titanium nitride (TiN) [Fm-3m, no. 225], (100) cleavage through a layer of substitutional Pt on Ti sites, Pt at 2.79 atoms per nm² = 1 per 4 primitive cells of the plane, no net charge, fracture between atomic planes spaced 2.12 Å, Ti+N-terminated on both sides
functional: PBEsol on rescaled r²SCAN geometries
remark: not checked against measurements
change in the relaxed work of separation per Pt atom (its segregation energy from the crystal to the new surface, negative if it embrittles): -2.08 eV
relative change in the relaxed work of separation (from the pure crystal's): -31.7 %
relaxed work of separation (both faces together): 2.03 J/m²